Simulation summary

formula	space group	case	experiment	method	remark	effective mass of electrons [mₑ]
Al2PAs	#160	-	-	vdW-DF-cx	-	0.32
HgZn3S2Se2	#38	-	-	PBEsol	-	0.08
LiInS2	#156	-	-	PBEsol	-	0.17
SiGe5N8	#6	(001) in-plane biaxial strain of +1.2%	-	PBEsol	-	0.27
Cd2TeSe	#8	+3% [010] uniaxial strain, lateral dimensions fixed	-	vdW-DF-cx	-	0.06
SnSiC2	#186	uniaxially strained by -0.75% along [11-20]	-	LDA	-	0.36
Pb2ZrSnO6	#38	(001) in-plane biaxial strain of +1%	-	PBE	-	0.33
InP	-	+2% biaxial strain in (001), no Poisson relaxation	unstrained InP (F-43m): electron mass 0.077 m_e (conductivity)	PBE+D4	-	0.03
SrGa2O4	Cc	-	-	PBEsol	-	0.35
SrCaTi2O6	I-42m	-1.2% biaxial strain in the (001) plane	-	r2SCAN+D3(BJ)-ATM	doubtful	0.87
InAl2Sb2As	#44	-	-	PBE	-	0.07
In2GaAlO6	#8	-	-	PBE+D3	-	0.24